With r²SCAN, we obtain for the point defect Li_{i} in bixbyite indium(III) oxide (No. 206) (remark: may include the filling of a band) a binding energy (BE) of one additional Li atom of 0.77 eV and an insertion voltage for a single Li atom of 0.77 V.